Crystal	Space group	Method	Result
TlHgPuCl6	P-31c, trigonal	r2SCAN+U	5f orbital population per Pu atom (occupied states) 5.2; plutonium 5f band centre (filled states only, valence band top at zero) -0.55 eV; 3p orbital population per Cl atom (occupied states) 5.4; chlorine 3p band centre (filled states only, valence band top at zero) -2.62 eV
TlAcTeO6	P-31c, trigonal	DFT (r2SCAN)	calculated minimum direct band gap with spin-orbit coupling 2.46 eV
Sm2As4O9	P-1, triclinic	DFT (r2SCAN)	CBM effective mass 2.00 m_e
Hf3Pt12Cu	P4/mmm, tetragonal	DFT (r2SCAN)	avg. Bader charge (Hf) 2.00 e; avg. Bader charge (Pt) -0.54 e; avg. Bader charge (Cu) 0.45 e
EuCoAs2	Cmcm, orthorhombic	DFT (r2SCAN)	EFG tensor eigenvalue V_zz for Eu -2.69 ×10²¹ V/m²; Eu-site field-gradient asymmetry parameter 0.25; modulus of the europium nuclear quadrupole coupling e²Qq/h 58.8 MHz; Eu NQR frequency ν_NQR (highest line) 17.4 MHz; EFG tensor eigenvalue V_zz for Co -2.71 ×10²¹ V/m²; Co-site field-gradient asymmetry parameter 0.25
Ca2Cu3AgP4	P-4m2, tetragonal	DFT (r2SCAN)	EFG tensor eigenvalue V_zz for Ca 0.94 ×10²¹ V/m²; Ca-site field-gradient asymmetry parameter 0.06; modulus of the calcium nuclear quadrupole coupling e²Qq/h 0.925 MHz; Ca NQR frequency ν_NQR (highest line) 0.198 MHz; EFG tensor eigenvalue V_zz for Ag -0.55 ×10²¹ V/m²; Ag-site field-gradient asymmetry parameter 0.00
LiGa(NH2)4	P2_1, monoclinic	r2SCAN+rVV10	elastic modulus c46 -0.8 GPa
Y6Au2Zn	Immm, orthorhombic	DFT (r2SCAN)	interband contribution to ε_2 at 3 eV 8.0; interband contribution to ε_2 at 5 eV 5.2